Computed values

Compound	Space group	Case	Functional	Remark	Result
Br6Na2TlY	#146	-	hybrid DFT (HSE06)	-	calculated widest band gap in the vicinity of the Fermi level 4.938 eV; calculated occupied-unoccupied gap 4.938 eV
HgSTe3Zn3	#156	-	SevenNet-0 (machine-learned potential)	-	Hill-averaged shear modulus G_H 12.13 GPa; E_Hill 33.19 GPa; elastic stiffness c11 55.76 GPa; elastic stiffness c12 35.29 GPa; elastic stiffness c13 30.52 GPa; elastic stiffness c33 73.77 GPa
Ti2MoAl	P4/mmm	(110) surface, 6.8 Å film	HSEsol+SOC	doubtful: it includes the strain energy of another functional's geometry	surface energy per unit area 2.52 J/m²
Ga4S3Te	#156	point defect As(Te), 1-in-4 replacement	HSE06+D3(BJ)	-	calculated widest band gap in the vicinity of the Fermi level 0.664 eV; calculated occupied-unoccupied gap 0.000 eV
FeZn4Zr	#216	point defect Vac(Zr)^{0}, 24-atom simulation cell, with respect to the elemental phases	MACE-MPA-0 (machine-learned potential)	-	defect formation energy 1.87 eV
AlAs2In2Sb	#8	-	DFT (PBEsol)	-	formation enthalpy -0.19 eV atom⁻¹
AuB2Zr2	#65	-	PET-MAD-S 1.6 (machine-learned potential)	-	bulk modulus B 152 GPa
CaGa2Al	Pnma	neutral Ca-on-Ga antisite (4-fold site), 32-atom cell	HISS	-	density of states within about 0.4 eV of the Fermi energy 0.188 states/eV per atom
FeGaHfRu(1 1 0) surface	#216	8.6 Å thick film	SOGGA	-	calculated band-gap energy 0.00 eV
AuMg4Pd3	#166	point defect Vac(Mg)^{0} (14-fold site), supercell of 32 atoms	r²SCAN+SOC	-	density of states within about 0.4 eV of the Fermi energy 0.336 states/eV per atom
SSe3Sn2	#8	-	HISS	-	calculated smallest valence-to-conduction band gap at the same k-point 1.885 eV; m_h* (harmonic average over directions) 0.467 m₀
Ta4Mo3	C2/m	(100) surface, 10.1 Å film	DFT (r2SCAN)	-	surface energy per unit area 3.02 J/m²
Ag2BaSSiTe3	#8	point defect B(Si), 1-in-4 replacement	DFT (PBEsol)	-	substitution energy 1.02 eV
Al4CoGd2Ge2	#139	-	HSE12s	-	net spin moment 1.58 μ_B/atom
Mo4TaTi2W2(1 0 0) surface	#12	12.7 Å thick film	GAM	-	calculated band-gap energy 0.00 eV
Al2C6Mo2NbTa3	#6	-	DFT (PBEsol)	-	formation enthalpy -0.25 eV atom⁻¹
Ba2Ga5SnSr3	#187	point defect H(i)^{0}, 33-atom simulation cell, with respect to the elemental phases	PET-OMat-S (machine-learned potential)	-	defect formation energy 0.09 eV
MoS8Ta2W	#156	point defect Mo(Ta)^{0} (site 1 of 2), 48-atom simulation cell, with respect to the elemental phases	r²SCAN+D3(BJ)	-	defect formation energy 0.55 eV
Ga4Te5Se	P1	-	DFT (PBEsol)	doubtful	electron effective mass 0.21 m₀
Li3AsSSe3	Cm	-	vdW-DF-cx	-	m_h* (harmonic average over directions) 1.111 m₀
strontium cobalt tungstate	#14	point defect Mo(W), 1-in-4 replacement	r²SCAN+rVV10	-	net spin magnetic moment per cell 12 Bohr magnetons; largest on-site spin moment 2.664 Bohr magnetons
CsS2Sc	#160	point defect Vac(S)^{0} (site 2 of 2), 28-atom simulation cell, with respect to the elemental phases	DFT (r2SCAN)	-	defect formation energy 4.73 eV
CoNiCu2	R3m	(11-20) surface, 6.2 Å film	DFT (LDA)	-	electron work function 4.46 eV
RuV2(10-11) surface	#164	10.7 Å thick film	DFT (r2SCAN)	-	calculated band-gap energy 0.00 eV
A15 chromium	-	point defect Nb(Cr) (14-fold site), 1-in-32 replacement	hybrid DFT (HSE06)	-	density of states within about 0.4 eV of the Fermi energy 0.420 states/eV per atom
F6HgNaRb2	#87	-	PET-MAD-S 1.6 (machine-learned potential)	-	cell volume per atom 16.9 Å3/atom
Pt2Al3	P-3m1	Ti substituting for Pt, 1 in 18	r²SCAN-L	-	density of states within about 0.4 eV of the Fermi energy 0.286 states/eV per atom
Pd5Pt(1 0 0) surface	#12	9.0 Å thick film	DFT (LDA)	-	electron work function 5.64 eV
Ba2MoNbO6	#225	point defect Sc(Mo), 1-in-4 replacement	r²SCAN+rVV10	-	density of states within about 0.4 eV of the Fermi energy 0.101 states/eV per atom; spin polarisation near the Fermi level 34.76 %; net spin magnetic moment per cell 8.735 Bohr magnetons; largest on-site spin moment 1.678 Bohr magnetons
Ca3In4Mg(1 1 0) surface	#123	7.9 Å thick film	DFT (r2SCAN)	doubtful: the cell's symmetry or starting geometry may have kept it from a lower structure	film thickness measured between the outermost atomic centers 5.616 Å
BGa2Ru2Y	#123	point defect Cu(Ru), 1-in-8 replacement	DFT (r2SCAN)	-	density of states within about 0.4 eV of the Fermi energy 0.382 states/eV per atom
S6Sn2Ti	-	vanadium substituting for tin in a sheet, 25% V-doped	DFT (PBEsol)	-	electron work function 5.93 eV